Calculated properties

Formula & Space group & System & Method & Remark & Result \\
\hline
monoclinic Nb2SrO6 & - & S_{O} (site 5 of 6), 1 out of 24 & GGA-PBEsol & - & substitution energy 3.94 eV \\
MnZrSr2O6 & No. 225 & K_{Sr}, 1 out of 8 & vdW-DF-C09 & not the ground state & calculated widest gap near the Fermi level 0.980 eV; calculated gap between filled and empty levels 0.000 eV \\
Ni5CoFe5Mn & No. 99 & - & r²SCAN & doubtful: it relaxed to a cell whose proportions differ from the given one's by over 8% & bulk modulus 175 GPa \\
B20 NiSi & - & Zn_{Si}, 1 out of 16 & r²SCAN & doubtful: the average over energy may be far from the value at the Fermi level itself, and can even change the other way & density of states within about 0.4 eV of the Fermi level 0.293 states/eV per atom \\
CuBa2Ge3 & No. 69 & V_{Ge}× (site 1 of 2), vs. pure elements, 24 atoms/cell & LDA & doubtful: it includes the strain energy of another functional's geometry & formation energy 2.04 eV \\
Rb2Sb2Al2O7 & No. 164 & F_{O} (5-fold site), 1 out of 14 & PBE0 & - & calculated gap between filled and empty levels 2.247 eV; net spin moment of the cell 1 μB; largest spin moment on one atom 0.501 μB \\
AlPd4 (001) & No. 198 & slab thickness = 13.2 Å & GGA-PBEsol & - & density of states within about 0.2 eV of the Fermi level 0.612 states/eV per atom \\
MoTa2N3 & No. 189 & Ta_{Mo}×, calculated in a cell of 36 atoms & LDA & doubtful: the cells may differ in a second way, such as a distortion that only some of them made, so their differences needn't come from the stated change & density of states within about 0.4 eV of the Fermi level 0.318 states/eV per atom \\
AlCuSeTe & No. 24 & V_{Te}×, vs. pure elements, 32 atoms/cell & PET-OMat-S (machine-learned potential) & - & formation energy 2.64 eV \\
CuZr2 (110) & No. 139 & slab thickness = 11.3 Å & r²SCAN & - & mean distance to the nearest neighbour 2.755 Å; distance between the film's outermost nuclei 8.955 Å; shortest distance between two atoms 2.728 Å \\
PtS & No. 84 & Sb_{Pt} (site 2 of 3), 1 out of 16 & r²SCAN & - & lattice constant a 6.569 Å; lattice constant c 6.588 Å; mean distance from the doped site to its 4 nearest neighbours 2.649 Å; change in volume per atom 3.258 % \\
AlBaGe & No. 194 & Rb_{Ba} (site 1 of 2), 1 out of 16 & r²SCAN & - & density of states within about 0.4 eV of the Fermi level 0.442 states/eV per atom \\
GaPdO2 (11-20) & No. 166 & slab thickness = 4.4 Å & r²SCAN & - & surface energy 1.50 J/m2 \\
Zn3Ir2Ca3 (001) & No. 63 & slab thickness = 14.8 Å & LDA & - & density of states within about 0.2 eV of the Fermi level 0.243 states/eV per atom \\
CsCl-type LaTl & Pm-3m & (110) surface, 8.3 Å film & r²SCAN & - & work function 3.27 eV \\
Ag6SrBa2 & No. 162 & H_{i}×, vs. pure elements, 27 atoms/cell & GGA-PBEsol & - & formation energy -0.04 eV \\